bare monoclinic HfO2(-111), recoil ejection of Hf from the surface, kick 50° from the outward normal at a random open azimuth to the Hf atom, which has 6 Hf-O bonds to the surface and lies 0.91 Å below the highest atom, 1.31 nm² cell at 0 K, one trajectory after a recoil of 37.87 eV, the departing fragment being the kicked atoms with any ligands that hung on them, less any that have broken away by r2SCAN molecular dynamics → kinetic energy of the departing fragment along the normal (at 113.16 fs) 3.63 eV, kinetic energy of the departing fragment along the normal (at 141.49 fs) 2.07 eV, kinetic energy of the departing fragment along the normal (at 176.2 fs) 2.46 eV, kinetic energy of the departing fragment along the normal (at 205.92 fs) 2.35 eV
Ge, H interstitial, at the measured lattice, charge 0, spin 1/2, about D3d symmetry, nucleus: Ge with 4 Ge at 2.43 to 2.45 Å, 3.71 Å from the atom with the most spin, mean of 6 alike by r2SCAN on HSE06 geometries (remark: this charge is never the stable one; probably depends on the cell's size) → net spin on the atom (in its Voronoi cell) 0.011 electrons
molybdenum silicide Mo3Si (Pm-3n, cubic), Rh on the Si site by r2SCAN meta-GGA → Bader charge of Rh -1.02 e, magnetic moment of Rh 0 μB, relaxation volume 2.9 Å³, shortest Rh-Mo distance 2.75 Å
gas-phase dissociation BMe2(Me-amd) → BMe(Me-amd) + CH3, Me-amd: N,N'-dimethylacetamidinato by CCSD(T)//ωB97X-D3(BJ) (remark: not checked against measurements) → bond dissociation energy at 0 K 3.45 eV
amorphous Ga-Zn oxide (Ga:Zn = 2:1), O atom (bonded to 2 Ga and 1 Zn; 2.48 Å from the defect) at an O vacancy holding one H (charge -1; as H on metal; the missing O was bonded to 2 Ga and 2 Zn; nearest metals Ga at 1.8 Å, Zn at 2.1 Å, Zn at 2.1 Å, Ga at 2.4 Å and Ga at 3.3 Å) by r2SCAN meta-GGA (remark: not checked against measurements; a learned potential made the glass; metals trap two of the electrons; includes a lasting rearrangement of the glass; without the cell's charged background, about 0.2 eV higher per unit of positive charge; with the core hole its sign may differ) → initial-state O 1s binding-energy shift (relative to its element's mean in the defect-free film) -0.16 eV, initial-state O 1s binding-energy shift (relative to the same atom without the defect) -0.33 eV
bare Ru(0001), band of the C-H stretch of CH2 bonded to C and three Ru (the lower in wavenumber of 2 such; one mode per cell) at the reacting site after the step ZnEt* → Zn* + Et* (earlier: ZnEt2 dissociates at its bond to Et), 1.0 nm² cell by rev-vdW-DF2 (remark: not checked against measurements; the product may have lower forms) → infrared intensity (per cell, field normal to the surface) 1.5 km/mol
CH3OH adsorbed on Rh(111) precovered with 1.9 (Cp) per nm², 1.57 nm² cell by optB88-vdW//rev-vdW-DF2 (remark: the same calculation in rev-vdW-DF2 missed its lab check on clean surfaces) → adsorption energy (negative if bound) -0.62 eV
wurtzite GaN doped with 16.7% Cr on the cation sites, relaxed lattice parameters and positions (zero stress), one Ga40Cr8N48 SQS, no configurational averaging by r2SCAN meta-GGA (remark: not checked against measurements) → lattice constant a 3.201 Å, lattice constant c 5.157 Å